DFT results

We ran HSE on a thin (100)-oriented layer of TiEuO3Cl (about 9 Å thick) (remark: doubtful) and found that its calculated energy band gap is 2.83 eV.

We ran MEAM (force field) on the (001) surface of CoNi2 (space group Immm) (11.0 Å film) and found that its surface energy is 2.02 J/m2.

We ran optB86b-vdW on Hf2ZrSnS8 (space group C2/m) (remark: doubtful: it includes the strain energy of another functional's geometry) and found that its formation enthalpy is -1.42 eV atom⁻¹.

When the CuAu3Mg4 (11-20) surface (space group R-3m, rhombohedral) (9.1 Å film) is calculated with GGA-PBEsol, the electronic DOS in a window of about ±0.2 eV centered on the Fermi energy is 0.381 states/eV per atom.

We ran GGA-PBEsol on platinum-site lithium (Li_Pt) in Al3Pt2 (space group P-3m1, trigonal) (1 in 12) and found that its ΔE_sub is 2.32 eV.

When the pyrite-type magnesium ditelluride (110) surface (7.4 Å film) is calculated with HSE06@PBE, the calculated minimum direct energy gap is 1.654 eV.

When Ga2Cr2SeS5 (space group Cm, monoclinic) is calculated with optB88-vdW, the magnetic moment is 0.60 μB per atom.

We ran HSE on the CuPd2Pt (001) surface (space group Cmcm, orthorhombic) (3.8 Å film) (remark: doubtful: it includes the strain energy of another functional's geometry) and found that its surface energy is 1.57 J/m2.

We ran r²SCAN-L on a neutral lithium interstitial (Li_i) in silver bismuth tungstate (AgBiW2O8) (space group I-4, tetragonal) (24-atom cell, from the pure elements) (remark: doubtful: it includes the strain energy of another functional's geometry) and found that its E_form is -0.61 eV.

When Ga4Cu3La (space group P4/mmm, tetragonal) is calculated with r²SCAN, the electronic DOS in a window of about ±0.4 eV centered on the Fermi energy is 0.427 states/eV per atom.

When the (100) surface of BaAu3Si (space group I4mm) (9.3 Å film) is calculated with HSEsol+SOC, the electronic DOS in a window of about ±0.2 eV centered on the Fermi energy is 0.406 states/eV per atom.

We ran GGA-PBEsol on neutral antisite bismuth on the arsenic sublattice (Bi_As) in Sc4PAsBi2 (space group P2/m, monoclinic) (32-atom cell) and found that its electronic DOS in a window of about ±0.4 eV centered on the Fermi energy is 0.388 states/eV per atom.

We ran r²SCAN+D3(BJ) on Cu substituting for Se (site 1 of 3) in HfSe3 (space group P21/m) (1 in 24) and found that its cell length a is 5.272 Å, its lattice parameter b is 3.726 Å, its lattice parameter c is 9.464 Å, its mean dopant–nearest-neighbour distance is 2.400 Å and its atomic volume change ΔΩ/Ω0 is -2.533 %.

We ran r²SCAN+SOC on a neutral hydrogen interstitial (H_i) in Sn3Ir4La2Ge (space group P-4m2, tetragonal) (30-atom cell, from the pure elements) (remark: doubtful: it includes the strain energy of another functional's geometry) and found that its E_form is -0.08 eV.

We ran HISS on Ba3Ag2 (space group R-3) and found that its electronic DOS in a window of about ±0.4 eV centered on the Fermi energy is 0.849 states/eV per atom.

When the (100) surface of ScHf2Si2 (space group P4/mbm) (10.5 Å film) is calculated with HSE (remark: doubtful: it includes the strain energy of another functional's geometry), the surface energy is 2.18 J/m2.

When a (100) slab of silver antimony sulfide (AgSbS2) (space group Pnma, orthorhombic) (12.4 Å film) is calculated with HISS, the E_vac − E_VBM is 6.37 eV.

When PbSnGaIn9 (space group Pmm2, orthorhombic) is calculated with DFT-LDA (remark: doubtful: the k-mesh, or the interpolation on it, may be too coarse), the electronic DOS in a window of about ±0.4 eV centered on the Fermi energy is 0.397 states/eV per atom.

We ran DFT-LDA on Ga5Sc4Ca (space group P4/mmm, tetragonal) and found that its calculated energy band gap is 0.00 eV.

When the (100) surface of Pb4SnTe5 (space group I4/mmm) (4.5 Å film) is calculated with HSE, the E_vac − E_VBM is 4.88 eV.

When a neutral vacancy on the niobium sublattice (V_Nb) in ZnNbTi2 (space group P4/mmm, tetragonal) (32-atom cell, from the pure elements) is calculated with GGA-PBEsol, the E_form is 1.93 eV.

We ran r²SCAN+rVV10 on palladium-site cobalt (Co_Pd) in InPdTiMg (space group P4mm, tetragonal) (12.5% Co) and found that its electronic DOS in a window of about ±0.4 eV centered on the Fermi energy is 0.681 states/eV per atom.

We ran GGA-PBEsol on platinum-site gallium (Ga_Pt) in Ni3Pt (space group Cmmm, orthorhombic) (1 in 8) and found that its ΔE_sub is -0.99 eV.

We ran optPBE-vdW on GaZn2Cu8Ge (space group P-1, triclinic) (remark: doubtful: it includes the strain energy of another functional's geometry) and found that its formation enthalpy is 0.01 eV atom⁻¹.

When a (001) slab of strontium tellurate (SrTeO4) (space group P2/c, monoclinic) (10.6 Å film) is calculated with HSE, the calculated energy band gap is 3.95 eV.

We ran HSE on the (010) surface of TiPt2 (space group Immm) (9.4 Å film) and found that its work function φ is 4.53 eV.

We ran HSE on tellurium-site arsenic (As_Te) (site 1 of 2) in Zn3CdS2Te2 (space group P3m1, trigonal) (1 in 8) (remark: doubtful: it includes the strain energy of another functional's geometry) and found that its ΔE_sub is 1.35 eV.

When the (001) surface of Ca4IrZn (space group C2/c) (8.2 Å film) is calculated with r²SCAN, the work function φ is 2.90 eV.

When Ti3LiO6 (space group R3, rhombohedral) is calculated with r²SCAN, the cell length a is 5.046 Å and the lattice parameter c is 13.67 Å.

We ran r²SCAN on the GeSi3C3Sn (010) surface (space group Amm2, orthorhombic) (17.2 Å film) and found that its surface energy is 1.52 J/m2.

When Br substituting for Se (site 1 of 2) in Sc8C3Se4O (space group R-3m) (1 in 8) is calculated with r²SCAN, the electronic DOS in a window of about ±0.4 eV centered on the Fermi energy is 0.319 states/eV per atom.

We ran HSE on Ag2CuPO4 (space group P1) and found that its calculated largest spacing between adjacent energy levels near the Fermi level is 1.593 eV and its calculated energy gap between occupied and unoccupied states is 1.593 eV.